Calculated properties

1. monoclinic Sc<sub>8</sub>MgC<sub>5</sub> [#12]: DFT (r2SCAN) (remark: metallic, and in good metals electrons carry most of the heat) bulk over shear modulus 1.72, longitudinal sound speed 7.15 km/s, transverse sound speed 4.09 km/s, mean sound speed 4.55 km/s, Debye temperature 528 K, minimum lattice thermal conductivity 1.3 W/(m K)